r2SCAN+SOC run on tetragonal SrRhGa intermetallic (P4/nmm), (101) face, 11.2 Å slab finished: electronic density of states near the Fermi level (within about 0.2 eV) = 0.750 states/eV per atom
HSEsol run on Ta4W3 (Cm) finished: calculated band gap Eg = 0.00 eV
HSE06 hybrid DFT run on MgSc2Pd4Sn (R-3m), (11-20) surface, 6.8 Å film finished: calculated band gap Eg = 0.00 eV
BLYP run on hexagonal Zr₅Ir₃ intermetallic (P6₃/mcm), Ti on the Zr site (8-fold site), on 1 of 20 sublattice sites (remark: doubtful: it includes the strain energy of another functional's geometry) finished: energy of substitution = -0.18 eV
GGA-PBEsol run on tetragonal tantalum niobium silicide Ta₂NbSi₂ (P4/mbm), Mn on the Nb site, on 1 of 6 sublattice sites finished: electronic density of states near the Fermi level (within about 0.4 eV) = 0.532 states/eV per atom, spin polarization near EF = -4.12 %, cell spin magnetic moment = 3.059 Bohr magnetons, maximum atom-resolved spin moment = 2.732 Bohr magnetons
HSEsol run on tetragonal CrMnAl₂ intermetallic (P4mm), (110) face, 4.1 Å slab finished: electronic density of states near the Fermi level (within about 0.2 eV) = 0.387 states/eV per atom, spin polarization near EF = -2.77 %, maximum atom-resolved spin moment = 3.954 Bohr magnetons
r2SCAN+D3(BJ)-ATM run on rhombohedral YSr₂SbO₆(112̄0) slab (R3̄), 8.8 Å slab finished: IP = 5.91 eV
MS1 run on hexagonal potassium gold chloride KAuCl₂(112̄0) slab (P6₃/mmc), 7.4 Å slab finished: electron affinity χ = 1.96 eV
GGA-PBEsol run on monoclinic CoCu₂Al intermetallic (C2/m), (010) face, 5.4 Å slab finished: net magnetization = 0.25 μB per atom
GGA-PBEsol run on tetragonal Mg₂Sc₂Au₃Zn intermetallic (P4̄m2), neutral Au vacancy (site 3 of 3), 32-atom supercell, referenced to the pure elements finished: defect formation energy = 2.13 eV
HSE06 hybrid DFT run on In4N2PAs (P3m1) finished: electronic density of states near the Fermi level (within about 0.4 eV) = 0.067 states/eV per atom
BLYP run on alpha′-InAg₃, Lu on the Ag site, on 1 of 24 sublattice sites (remark: doubtful) finished: electronic density of states near the Fermi level (within about 0.4 eV) = 0.331 states/eV per atom